Simulation summary

According to HSE06, tetragonal HgCdS2 (space group P-4m2) (remark: doubtful: it includes the strain energy of another functional's geometry) has a ΔE_mix vs. F-43m HgS and F-43m CdS of 0.573 meV per atom. At the LDA level, cubic Hg3CdS4 (space group P-43m) shows a ΔE_mix vs. F-43m HgS and F-43m CdS of 2.976 meV per atom. At the LDA level, cubic HgCd3S4 (space group P-43m) shows a ΔE_mix vs. F-43m HgS and F-43m CdS of 2.336 meV per atom.